First-principles data

DFT-r2SCAN gives Mo3Pt5 in Pmm2 (+2.4% uniaxial strain along [100]) a first-shell Pt bond distance (max.) of 2.914 Å and an avg. transverse strain εT of -0.855 %.
DFT-r2SCAN gives orthorhombic Mo2W2PdPt7 in Pmm2, no. 25 a first-shell Pt bond distance (max.) of 2.824 Å.
DFT-r2SCAN gives orthorhombic CoPtNi2Si5 in Imm2, no. 44 (+1.5% biaxial strain in the (001) plane) a first-shell Pt bond distance (max.) of 2.733 Å and a relative change in the (001) interplanar spacing of -2.057 %.
DFT-r2SCAN gives La2Pt2SiGe3 in Amm2 (+3% uniaxial strain along [001]) a first-shell Pt bond distance (max.) of 2.568 Å and an avg. transverse strain εT of -1.132 %.
DFT-r2SCAN predicts that orthorhombic Pt2CoPdNi4Si4 in Amm2, no. 38 (-1% biaxial strain in the (001) plane) has a first-shell Pt bond distance (max.) of 2.962 Å and a relative change in the (001) interplanar spacing of 0.902 %.
DFT-r2SCAN predicts that orthorhombic Ir7Pt in Fmm2, no. 42 (-3% uniaxial strain along [001]) has a first-shell Pt bond distance (max.) of 2.775 Å and an avg. transverse strain εT of 0.889 %.
DFT-PBEsol predicts that orthorhombic Fe4PtPdNi2 in Cmmm, no. 65 (at 2.5 GPa) has a first-shell Pt bond distance (max.) of 2.605 Å and a relative change in volume ΔV/V0 of -1.125 %.
DFT-r2SCAN predicts that orthorhombic NbPt3 in Pmmn, no. 59 (+0.5% biaxial strain in the (100) plane) has a first-shell Pt bond distance (max.) of 2.861 Å and a relative change in the (100) interplanar spacing of -0.429 %.
DFT-r2SCAN predicts that monoclinic Zr4NiPt3Ge4 in Pm, no. 6 (+3% uniaxial strain along [010]) has a first-shell Pt bond distance (max.) of 3.160 Å and an avg. transverse strain εT of -0.902 %.
r²SCAN+D3(BJ) gives C4H16Cl6N2Pt in Immm (-1.6% uniaxial strain along [100]) a first-shell Pt bond distance (max.) of 2.341 Å and an avg. transverse strain εT of 0.301 %.
r²SCAN+rVV10 gives monoclinic Zr2Pt2Te3Se5 in Pm, no. 6 (+0.8% uniaxial strain along [010]) a first-shell Pt bond distance (max.) of 2.639 Å and an avg. transverse strain εT of -0.257 %.
r²SCAN+D3(BJ) predicts that monoclinic Pt3Se4Te2 in Cm, no. 8 (at 6 GPa) has a first-shell Pt bond distance (max.) of 2.621 Å and a relative change in volume ΔV/V0 of -8.563 %.
DFT-r2SCAN gives LaPtAu2 in C2/c (at 1.5 GPa) a first-shell Pt bond distance (max.) of 3.102 Å and a relative change in volume ΔV/V0 of -1.268 %.
DFT-r2SCAN predicts that PtCuAl in Imma (at 5 GPa) has a first-shell Pt bond distance (max.) of 3.031 Å and a relative change in volume ΔV/V0 of -2.589 %.
DFT-PBEsol predicts that PtCo4Ni3 in Pmm2 (-1% biaxial strain in the (010) plane) has a first-shell Pt bond distance (max.) of 2.579 Å and a relative change in the (010) interplanar spacing of 1.183 %.
DFT-r2SCAN predicts that monoclinic W2Pt4Ni3 in C2/m, no. 12 (-1.2% uniaxial strain along [100]) has a first-shell Pt bond distance (max.) of 2.772 Å and an avg. transverse strain εT of 0.417 %.